First-principles data

According to HSE03, ordered GaP0.2As0.8 (space group #160) has a computed band gap of 1.4 eV. Measurements on GaP0.2As0.8 (alloy, F-43m) find a band gap of 1.67 eV (polycrystal, 1e+17 carriers per cm³, 300 K, direct, electroreflectance).

At the DFT-PBEsol level, AgCo6 (space group #164) shows a formation energy of 0.2 eV/atom.

According to MACE-MPA-0 (machine-learned potential), Cu3PO4F3 (space group #146) has a lowest optical phonon at the zone centre (negative if imaginary) of 54.72 cm⁻¹.

At the PET-OMat-S+D3(BJ) (machine-learned potential) level, K4OI2 (space group #139) ((100)-plane biaxial strain: +1%) shows a volume of 35 Å³/atom.

According to SevenNet-0 (machine-learned potential), ordered HgS0.5Se0.5 (space group #156) has a bulk modulus of 44 GPa.

According to MACE-MPA-0 (machine-learned potential), ZnSiCl6 (space group R-3) has a shear modulus (Hill average) of 10.28 GPa, a Young's modulus (Hill average) of 27.05 GPa, an elastic constant C11 of 33.65 GPa, an elastic constant C12 of 11.87 GPa, an elastic constant C13 of 18.74 GPa and an elastic constant C33 of 71.37 GPa.

At the DFT-PBEsol level, NiAl3 (nickel trialuminide) (space group #44) (in the unit cell of TiAl3) shows a density of states within about 0.2 eV of the Fermi level of 0.539 states/eV per atom and a mean Fermi velocity of 6.774 10⁵ m/s.

According to DFT (LDA), ZnPbTe2 (space group #166) has a density of states within about 0.2 eV of the Fermi level of 0.217 states/eV per atom and a mean Fermi velocity of 6.120 10⁵ m/s.

According to DFT-PBE, PbCdS2 (space group #123) has a formation energy of -0.5 eV/atom.

At the DFT-PBEsol level, Ba2LiScO4 (space group P4/mmm) shows a computed smallest direct gap of 1.865 eV.

At the GLLB-SC level, ordered Ga0.5Sc0.5N (space group #156) shows a computed smallest direct gap of 3.895 eV.

According to PET-OMat-S+D3(BJ) (machine-learned potential), MgCdTe2 (space group P3m1) has a formation energy of -0.6 eV/atom.